4H-SiC (P6$_3$mc), Mg-on-Si substitution adjacent to a Si-on-C antisite (MgSi–SiC), 4H polytype, charge +3, Cs symmetry | PBEsol at r2SCAN's lattice | average distance between the defect Si atom and 3 neighboring C atoms: 1.845 Å